Simulation summary

Ba₂Pd₃P (barium palladium phosphide) (#25)
functional: PET-OMat-S (machine-learned potential)
lowest optical-branch frequency at the BZ center (negative for an imaginary mode): 53.41 1/cm

YTe (P4/nmm), on the lattice of ScTe
functional: DFT-PBEsol
e-ph resistivity at 300 K (I ∥ ab): 13.99 μΩ-cm
phonon-limited resistivity along the c axis at 300 K: 44.67 μΩ-cm
total EPC strength λ: 0.304
electron mean free path (EMFP) at 300 K: 9.520 nm

ordered Mo₀.₅W₀.₅SSe (#8)
functional: HSE06+D3(BJ)
mean atomic volume: 17.8 Å3/atom

Ba3Y (Cmmm)
functional: DFT-r2SCAN
near-Fermi-level density of states (DOS, window half-width ≈ 0.2 eV): 1.238 states/eV per atom
mean Fermi velocity ⟨v_F⟩: 2.535 10⁵ m/s
polarization-averaged intraband plasma energy: 2.216 eV
direction-averaged resistivity scaling figure of merit (ρ_0λ): 33.06 10⁻¹⁶ Ω m²

BaLaZn₂Si₂ (barium lanthanum zinc silicide) (#164), (0001) biaxial strain, ε = -1%
functional: DFT-r2SCAN
out-of-plane strain normal to (0001): 0.600 %

LaHSe₂ (#11), same cell size and shape as LaHS₂
functional: DFT-r2SCAN
remark: without LO-TO splitting
ω_max(Γ): 2399 1/cm

Ba₂MnH₇ (barium manganese hydride) (#8), same cell size and shape as Ba₂ReH₇
functional: HISS+SOC
calculated E_g (direct): 3.654 eV

Ta₃TiVN₅ (tantalum titanium vanadium nitride) (#156)
functional: DFT-PBEsol
remark: without LO-TO splitting
ω_max(Γ): 645 1/cm